First-principles data

HSE06 ΔSCF on r2SCAN+rVV10 geometries run on hydroxylated α-Al2O3(0001) surface with 15.3 bridging OH groups per nm², surface O atom (bonded to H and 2 Al, and to Ti of the adsorbate; donating 2 H bonds to O; level with the adsorbate-free surface's top heavy atom; O-Al 1.86 to 2.02 Å, O-adsorbate Ti 2.20 Å) beside the adsorbed product of the step O-H* + TiCl4 → O-TiCl3* + HCl, at a coverage of 0.73/nm² (remark: its lab check passed, but had no case like this; the product may have lower forms) finished: binding energy E_b of the oxygen 1s level with respect to the vacuum level of the surface without adsorbates (calibrated to one measured line) = 535.81 eV, O 1s BE shift from the substrate signal = 1.66 eV
r2SCAN ΔSCF on r2SCAN+rVV10 geometries run on hydroxylated monoclinic HfO2(-111) surface (2.3 terminal OH/nm², 2.3 bridging OH/nm²), surface O atom (bonded to 3 Hf, and to Hf of the adsorbate; 1.3 Å below the adsorbate-free surface's top heavy atom) beside the adsorbed product of the step O-H* + HfCp(NMe2)3 → O-Hf(NMe2)3* + CpH, at a coverage of 0.76/nm² (remark: its lab check passed, but had no case like this; the product may have lower forms) finished: binding energy E_b of the oxygen 1s level with respect to the vacuum level of the surface without adsorbates (calibrated to one measured line) = 535.13 eV, O 1s BE shift from the substrate signal = -0.08 eV, initial-state contribution to the O 1s core-level shift relative to the substrate peak = -0.08 eV, final-state contribution to the O 1s core-level shift relative to the substrate peak = 0.00 eV
PBEsol ΔSCF on r2SCAN geometries run on m-phase HfO2(001) contacted on both sides by TaN(001), O atom (bonded to 4 Hf at 2.16 to 2.30 Å; 4.6 Å into the monoclinic HfO2(001) from the electrode's outer plane) in a stack (remark: atoms' shifts narrowly missed their lab check; one small model of the interface; the stack has a lower, rebuilt form; the oxide's binding energies are probably too high) finished: XPS binding energy of O 1s with respect to the Fermi level, calibrated to a single experimental line = 531.62 eV
RPBE ΔSCF on r2SCAN+rVV10 geometries run on Mo(110) slab with a p(2×1) array of O adatoms in threefold-coordinated hollows (½ monolayer), O atom (bonded to Mo, and to 2 Mo of the surface) of intact adsorbed MoO2Cl2, at a coverage of 0.89/nm² (remark: its lab check passed, but had no case like this; partly dissociated, with a bond stretched by over 18%) finished: Fermi-referenced O 1s XPS binding energy calibrated to a single measured peak = 530.69 eV
r2SCAN ΔSCF on r2SCAN+rVV10 geometries run on Ir(111) with a quarter monolayer of O adsorbed at fcc hollows in a (2×2) pattern, O atom (in C4O4W; bonded to C; O-C 1.17 Å) of reacted W(CO)6 (split into C4O4W (on Ir and O) and 2 × CO (on Ir)), at a coverage of 0.98/nm² (remark: its lab check passed, but had no case like this; other products may be lower) finished: Fermi-referenced O 1s XPS binding energy calibrated to a single measured peak = 530.70 eV
HSE06 ΔSCF on r2SCAN+rVV10 geometries run on gaseous tricarbonyl(nitrosyl)cobalt (Co(CO)3(NO)), O atom (bonded to C; one of 3 alike), gas phase, single molecule finished: oxygen 1s ionisation energy referred to the vacuum level and calibrated against one measured line = 540.13 eV, XPS chemical shift of O 1s vs. O bonded to 2 H in H2O(g) = 0.23 eV
HSE06 ΔSCF on r2SCAN+rVV10 geometries run on low-cristobalite SiO2 (101) facet terminated by single silanols at 4.9/nm², surface O atom (bonded to Si, and to Hf of the adsorbate; 0.2 Å above the adsorbate-free surface's top heavy atom) beside the adsorbed product of the step O-Hf(MeCp)2(OMe)* + H2S → O-Hf(MeCp)2(SH)* + MeOH (earlier: Hf(MeCp)2Me(OMe) binds at O-H and loses Me as CH4), at a coverage of 0.61/nm² (remark: its lab check passed, but had no case like this; the product may have lower forms) finished: binding energy E_b of the oxygen 1s level with respect to the vacuum level of the surface without adsorbates (calibrated to one measured line) = 536.35 eV, O 1s BE shift from the substrate signal = -1.60 eV
PBEsol ΔSCF on r2SCAN+rVV10 geometries run on amorphous InGaZnO4 with 6.9 OH groups/nm², surface O atom (bonded to Ga and In, and to Ga of the adsorbate; 0.4 Å below the adsorbate-free surface's top heavy atom) beside the adsorbed product of the step O-GaMe2* + H2O → O-GaMe(OH)* + CH4 (earlier: GaMe3 binds at O-H and loses Me as CH4), at a coverage of 0.86/nm² (remark: its lab check passed, but had no case like this; one small patch, and a learned potential made the glass; the surface is metastable, as it has a lower form; the product may have lower forms) finished: binding energy E_b of the oxygen 1s level with respect to the vacuum level of the surface without adsorbates (calibrated to one measured line) = 535.11 eV, O 1s BE shift from the substrate signal = 0.47 eV
HSE06 ΔSCF on r2SCAN+rVV10 geometries run on Si3N4(0001) (β phase, OH: 6.0 nm⁻², NH: 6.0 nm⁻²), surface O atom (bonded to Si, and to Si of the adsorbate; accepting an H bond from N; level with the adsorbate-free surface's top heavy atom) beside the adsorbed product of the step O-H* + SiMe3(NMe2) → O-SiMe3* + HNMe2, at a coverage of 0.67/nm² (remark: its lab check passed, but had no case like this; the surface is metastable, as it has a lower form; the product may have lower forms) finished: binding energy E_b of the oxygen 1s level with respect to the vacuum level of the surface without adsorbates (calibrated to one measured line) = 537.24 eV
r2SCAN ΔSCF on r2SCAN+rVV10 geometries run on OH-terminated m-ZrO2(-111) (4.5 bridging OH nm⁻²), surface O atom (bonded to 2 H and Zr; donating an H bond to O; 0.9 Å above the adsorbate-free surface's top heavy atom) beside reacted acetic acid (split into C2H3O2 (on Zr) and H (on O)), at a coverage of 0.75/nm² (remark: its lab check passed, but had no case like this; other products may be lower) finished: binding energy E_b of the oxygen 1s level with respect to the vacuum level of the surface without adsorbates (calibrated to one measured line) = 537.98 eV, O 1s BE shift from the substrate signal = 3.32 eV, initial-state contribution to the O 1s core-level shift relative to the substrate peak = 1.40 eV, final-state contribution to the O 1s core-level shift relative to the substrate peak = 1.92 eV
PBEsol ΔSCF on r2SCAN geometries run on Pt(111)/a-HfO2/Pt(111), O atom (bonded to 3 Hf at 2.09 to 2.19 Å and 1 Pt at 2.14 Å; 1.9 Å into the amorphous HfO2 from the electrode's outer plane) in a stack (remark: atoms' shifts narrowly missed their lab check; one small model of the interface; the stack has a lower, rebuilt form; the oxide's binding energies are probably too high) finished: XPS binding energy of O 1s with respect to the Fermi level, calibrated to a single experimental line = 530.00 eV
r2SCAN ΔSCF on r2SCAN+rVV10 geometries run on bare NiAl(110), O atom (bonded to C; one of 2 alike) of intact adsorbed CoCp(CO)2, coverage 1.08 per nm² (remark: its lab check passed, but had no case like this) finished: Fermi-referenced O 1s XPS binding energy calibrated to a single measured peak = 531.27 eV
r2SCAN ΔSCF on r2SCAN+rVV10 geometries run on Ru(0001) (clean surface), O atom (in C5O5W; bonded to C; one of 3 alike) of reacted W(CO)6 (split into C5O5W (on Ru) and CO (on Ru)), at a coverage of 0.99/nm² (remark: its lab check passed, but had no case like this; other products may be lower) finished: Fermi-referenced O 1s XPS binding energy calibrated to a single measured peak = 532.05 eV
RPBE ΔSCF on r2SCAN+rVV10 geometries run on Cu(111) (clean surface), O atom (in CO; bonded to C) of reacted Cr(CO)6 (split into C5CrO5 (on Cu) and CO (on Cu)), at a coverage of 1.14/nm² (remark: its lab check passed, but had no case like this; other products may be lower) finished: Fermi-referenced O 1s XPS binding energy calibrated to a single measured peak = 532.61 eV
r2SCAN ΔSCF on r2SCAN+rVV10 geometries run on Rh(111) (clean surface), O atom (bonded to 2 H, and to Rh of the surface) of intact adsorbed H2O, at a coverage of 1.01/nm² finished: Fermi-referenced O 1s XPS binding energy calibrated to a single measured peak = 533.15 eV
LAK ΔSCF on r2SCAN geometries run on o-phase Hf0.5Zr0.5O2 with W(001) top and bottom electrodes, O atom (bonded to 2 Hf at 2.10 to 2.14 Å and 2 W at 2.17 Å; 1.5 Å into the orthorhombic Hf0.5Zr0.5O2 from the electrode's outer plane that the polarization points towards) in a stack (remark: atoms' shifts narrowly missed their lab check; one small model of the interface; the oxide's binding energies are probably too high) finished: XPS binding energy of O 1s with respect to the Fermi level, calibrated to a single experimental line = 531.04 eV
RPBE ΔSCF on r2SCAN+rVV10 geometries run on TiN(111), with a full layer of O in the places of the next N, and H on one O in three, surface O atom (bonded to 3 Ti, and to In of the adsorbate; level with the adsorbate-free surface's top heavy atom) beside intact adsorbed InMe3, coverage 1.08 per nm² (remark: its lab check passed, but had no case like this; an idealized termination) finished: Fermi-referenced O 1s XPS binding energy calibrated to a single measured peak = 530.39 eV
r2SCAN ΔSCF on r2SCAN+rVV10 geometries run on GaN(10-10), with one OH on each top Ga and one H on each top N, surface O atom (bonded to H and Ga; accepting an H bond from N; level with the surface's top heavy atom; one of 6 alike) (remark: its lab check passed, but had no case like this) finished: oxygen 1s ionisation energy referred to the vacuum level and calibrated against one measured line = 536.26 eV
r2SCAN ΔSCF on HSE06 geometries run on amorphous La2O3 on amorphous HfO2, mean line of the regular O atoms inside the amorphous La2O3 in a stack (remark: one small model of the interface) finished: O 1s binding energy relative to the valence band maximum of amorphous La2O3, calibrated to one measured peak = 527.40 eV
PBEsol ΔSCF on r2SCAN geometries run on TiN(111)/orthorhombic Hf0.5Zr0.5O2/TiN(111) stack with 5.6 additional O atoms per nm², O atom (bonded to 3 Ti at 2.08 to 2.16 Å, 1 Al at 2.11 Å and 1 Hf at 2.15 Å; bonded to the added Al; 1.2 Å outside the electrode's outer plane that the polarization points towards) at Al on N's site (in the electrode's outer plane that the polarization points towards) in a stack (remark: atoms' shifts narrowly missed their lab check; one small model of the interface; the oxide has a head-to-head domain wall; includes a wider rearrangement of the stack; atoms move off their sites; the oxide's binding energies are probably too high) finished: XPS binding energy of O 1s with respect to the Fermi level, calibrated to a single experimental line = 531.90 eV
HSE06 ΔSCF on r2SCAN+rVV10 geometries run on Si(100)-2×1 surface saturated with H–Si–Si–OH dimers, all oriented the same way within a row, surface O atom (bonded to H and Si, and to Al of the adsorbate; donating an H bond to O; 0.1 Å below the adsorbate-free surface's top heavy atom) beside intact adsorbed AlCl3, at a coverage of 0.85/nm² (remark: its lab check passed, but had no case like this) finished: binding energy E_b of the oxygen 1s level with respect to the vacuum level of the surface without adsorbates (calibrated to one measured line) = 537.79 eV
r2SCAN ΔSCF run on TiN(001)/a-HfO2/TiN(001) stack with 5.2 extra O atoms per nm², O atom (bonded to 3 Hf at 1.99 to 2.15 Å; 4.1 Å into the amorphous HfO2 from the electrode's outer plane) in a stack (remark: atoms' shifts narrowly missed their lab check; one small model of the interface; the stack has a lower, rebuilt form; the oxide's binding energies are probably too high) finished: XPS binding energy of O 1s with respect to the Fermi level, calibrated to a single experimental line = 529.61 eV
r2SCAN ΔSCF on r2SCAN+rVV10 geometries run on gaseous tert-butanol (tBuOH), O atom (bonded to H and C), gas phase, single molecule finished: oxygen 1s ionisation energy referred to the vacuum level and calibrated against one measured line = 538.28 eV, XPS chemical shift of O 1s vs. O bonded to 2 H in H2O(g) = -1.62 eV, O 1s CLS in the initial-state approximation, relative to O bonded to 2 H in an isolated H2O molecule = -0.33 eV, electronic relaxation part of the oxygen 1s XPS shift, referenced to O attached to 2 H in H2O vapour = -1.29 eV